Computed values

- Sr2Ga3 (Cmcm), (001) surface, 8.6 Å film: DFT (PBEsol) vacuum work function 3.1 eV
- Sr4RhAg2, (110) film, about 13 Å thick (on the ordered crystal's own axes), with Ca for the outermost Sr: r2SCAN meta-GGA vacuum work function 2.8 eV
- Au3Cu2, (001) film, about 13 Å thick ({111} on the underlying tetragonal axes): HISS+SOC vacuum work function 4.8 eV
- PtSn2 (P21/c, no. 14), (0 1 0) slab, film thickness 9.9 Å: HSE06 hybrid DFT vacuum work function 4.2 eV
- TiNb2Ru3 (P-3m1, no. 164), (10-10) slab, film thickness 11.4 Å: vdW-DF3-opt2 vacuum work function 4.2 eV
- LaAuCuGa2 (P4/nmm, no. 129), (1 1 0) slab, film thickness 6.5 Å: r2SCAN+rVV10 vacuum work function 3.9 eV
- Nb2CSSe, neutral vacancy on the Se sublattice in a sheet, supercell of 35 atoms: HSE06 hybrid DFT (remark: doubtful) vacuum work function 5.2 eV
- RuIr (I41/amd, no. 141), (1 1 0) slab, film thickness 5.4 Å: DFT (PBEsol) vacuum work function 4.9 eV
- TaMoS3Te (P2/m, no. 10), sheet, 1L: r2SCAN+rVV10 (remark: doubtful) vacuum work function 5.0 eV
- Pd3Cu, (0001) film, about 9 Å thick, with Au for the outermost Cu: DFT (PBEsol) vacuum work function 5.4 eV
- BaSrZnAl (R3m, no. 160), (11-20) slab, film thickness 4.5 Å: HSE06 hybrid DFT vacuum work function 2.6 eV
- ordered W0.625Mo0.375 (R32, no. 155), (10-10) slab, film thickness 4.1 Å: DFT (PBEsol) vacuum work function 4.4 eV
- Hf2Pt2GaBi, (110) film, thickness ≈ 9 Å: r2SCAN meta-GGA vacuum work function 4.1 eV
- Co3Cu (P4/mmm, no. 123), (1 1 0) slab, film thickness 8.7 Å: DFT (PBEsol) vacuum work function 4.8 eV
- Cu3Au-type MnPt3, (3 1 1) slab, film thickness 4.7 Å: r2SCAN meta-GGA vacuum work function 5.3 eV
- Mn8N, (111) film, thickness ≈ 8 Å: HSE06 hybrid DFT (remark: doubtful) vacuum work function 4.4 eV
- Mo2O3 (R-3c), (11-20) surface, 9.3 Å film: r2SCAN meta-GGA vacuum work function 4.0 eV
- Bi2Pd (Fm-3m, no. 225), (1 1 0) slab, film thickness 11.9 Å: r2SCAN+SOC vacuum work function 4.2 eV
- MnRu2As (Fm-3m, no. 225), (1 1 0) slab, film thickness 4.2 Å: DFT (PBEsol) vacuum work function 4.6 eV
- IrAl6Si2 (P-62m, no. 189), (10-10) slab, film thickness 11.5 Å: DFT-LDA vacuum work function 3.9 eV
- LaSnSe (P4/nmm, no. 129), (1 0 0) slab, film thickness 8.4 Å: r2SCAN meta-GGA (remark: doubtful) vacuum work function 4.1 eV
- CaIr2GaSi, (100) film, around 8 Å in thickness, indices relative to the ordered structure's axes, outermost Ca exchanged for La: vdW-DF vacuum work function 3.8 eV
- MnP-type FeAs, (0 0 1) slab, film thickness 5.9 Å: r2SCAN meta-GGA (remark: not the ground state; doubtful) vacuum work function 5.0 eV
- Li2NbF6 (P-31m, no. 162), (10-10) slab, film thickness 4.3 Å: HSE06 hybrid DFT (remark: doubtful: a missing or small moment may come from starting with too little spin, or none) vacuum work function 3.0 eV